First-principles data

alpha-alumina, Be–vacancy defect pair (Be<sub>Al</sub>–V<sub>Al</sub>), at the lowest point of the migration energy curve by HSE (remark: the pair may not be bound; a rival form or path lies close; not checked against measurements) -> defect relaxation volume in charge state -4 at E<sub>F</sub> = E<sub>VBM</sub> 7.2 Å3, relaxation volume (charge state -4, electron reservoir at the CBM) -25.6 Å3